Computed values

At the vdW-DF3-opt1 level, the barium gold antimonide Ba2AuSb [P4/mmm] shows a formation energy of -0.9 eV per atom.